When the lithium zinc oxide Li₂ZnO₂ (Cm) is calculated with hybrid DFT (HSE06), the calculated bandgap energy is 4.08 eV.